First-principles data

Calculations on Al-doped Σ3 (111)[1-10] symmetric tilt grain boundary of fcc Cu (solute replacing Cu at the GB plane, 0.66 nm² of boundary per solute atom) with r2SCAN meta-GGA (remark: this method missed its lab check) yield a segregation energy ΔE_seg from a bulk Cu substitutional site (negative if bound) of 0.00 eV.

Calculations on a free-standing (01-12) film of 8 cation layers cut from α (corundum, R-3c) Ga2O3 (indexed on a 5.0 × 5.0 × 13.4 Å cell, with 1 HF taken up on each face per 27 Å² cell) with r2SCAN+rVV10 (remark: not checked against measurements) yield an average bond length d_avg in cation layer 1 from the surface (mean of both sides of the slab) of 1.955 Å, an average bond length d_avg in cation layer 2 from the surface (mean of both sides of the slab) of 1.987 Å, an average bond length d_avg in cation layer 3 from the surface (mean of both sides of the slab) of 1.981 Å and an average bond length d_avg in cation layer 4 from the surface (mean of both sides of the slab) of 1.984 Å.